First-principles data

Q: What does DFT-PBEsol give for the (Ga_Si–Vac_Si) defect complex in diamond cubic silicon (Fd-3m) (lowest-energy state along the hop path) (remark: the same calculation in r2SCAN missed its lab check)?
A: The lowest principal value of the force dipole tensor at defect charge q = 0 (positive when it dilates the crystal) is -13.7 eV, the median of the three elastic dipole tensor eigenvalues for the defect with charge 0 (positive when the crystal tends to expand) is -8.8 eV and the largest principal value of the elastic dipole tensor in charge state 0 (positive for lattice expansion) is -2.4 eV.

Task: estimate the DFT-r2SCAN result for the (N_O–Vac_O) defect complex in theta-aluminum oxide (ground-state configuration in each charge state) (remark: not checked against measurements).
Answer: lowest diagonal component of the elastic dipole tensor in its principal axes, for charge state +1 and a Fermi level at the valence band edge (positive if it swells the crystal) 1.2 eV, intermediate principal double-force moment of the defect (elastic dipole, positive = expansive), charge +1, Fermi level at the top of the valence band 3.5 eV and largest eigenvalue of the defect force-dipole tensor at charge +1, with the Fermi level at the valence band edge (positive when the defect expands the lattice) 9.1 eV

Task: estimate the DFT-HSE06 result for the (O_i–O_i) defect complex in cubic yttria (Ia-3) (ground-state configuration in each charge state) (remark: not checked against measurements).
Answer: lowest principal value of the force dipole tensor at defect charge q = 0 (positive when it dilates the crystal) 5.0 eV, median of the three elastic dipole tensor eigenvalues for the defect with charge 0 (positive when the crystal tends to expand) 16.4 eV and largest principal value of the elastic dipole tensor in charge state 0 (positive for lattice expansion) 19.9 eV

Task: estimate the DFT-r2SCAN result for Mo on Ge's site in rutile GeO2 (P42/mnm) (in its lowest form at each charge) (remark: the supercell may bias an open shell's anisotropy; not checked against measurements).
Answer: lowest principal value of the force dipole tensor at defect charge q = 0 (positive when it dilates the crystal) 7.6 eV, median of the three elastic dipole tensor eigenvalues for the defect with charge 0 (positive when the crystal tends to expand) 10.6 eV and largest principal value of the elastic dipole tensor in charge state 0 (positive for lattice expansion) 16.3 eV

Task: estimate the DD-r2SCAN result for the (N_O–Cu_i) defect complex in m-hafnia (ground-state configuration in each charge state) (remark: not checked against measurements).
Answer: lowest diagonal component of the elastic dipole tensor in its principal axes, for charge state +2 and a Fermi level at the valence band edge (positive if it swells the crystal) 1.9 eV, intermediate principal double-force moment of the defect (elastic dipole, positive = expansive), charge +2, Fermi level at the top of the valence band 9.6 eV and largest eigenvalue of the defect force-dipole tensor at charge +2, with the Fermi level at the valence band edge (positive when the defect expands the lattice) 15.2 eV

Q: What does DFT-r2SCAN give for the Cr_In defect in bixbyite indium(III) oxide (Ia-3) (ground-state configuration in each charge state) (remark: the supercell may bias an open shell's anisotropy; not checked against measurements)?
A: The lowest diagonal component of the elastic dipole tensor in its principal axes, for charge state +1 and a Fermi level at the valence band edge (positive if it swells the crystal) is -10.9 eV, the intermediate principal double-force moment of the defect (elastic dipole, positive = expansive), charge +1, Fermi level at the top of the valence band is -10.5 eV and the largest eigenvalue of the defect force-dipole tensor at charge +1, with the Fermi level at the valence band edge (positive when the defect expands the lattice) is -9.9 eV.

Task: estimate the DFT-HSE06 result for the (F_C–Vac_Si) defect complex in 4H-silicon carbide (P6_3mc) (ground-state configuration in each charge state) (remark: not checked against measurements).
Answer: lowest diagonal component of the elastic dipole tensor in its principal axes, for charge state +1 and a Fermi level at the valence band edge (positive if it swells the crystal) 2.1 eV, intermediate principal double-force moment of the defect (elastic dipole, positive = expansive), charge +1, Fermi level at the top of the valence band 3.0 eV and largest eigenvalue of the defect force-dipole tensor at charge +1, with the Fermi level at the valence band edge (positive when the defect expands the lattice) 8.4 eV

Task: estimate the DFT-HSE06 result for F on O's site next to a vacancy of O in cubic Sc2O3 (Ia-3) (in its lowest form at each charge) (remark: the supercell may bias an open shell's anisotropy; not checked against measurements).
Answer: lowest principal value of the force dipole tensor at defect charge q = 0 (positive when it dilates the crystal) 0.8 eV, median of the three elastic dipole tensor eigenvalues for the defect with charge 0 (positive when the crystal tends to expand) 2.8 eV and largest principal value of the elastic dipole tensor in charge state 0 (positive for lattice expansion) 5.5 eV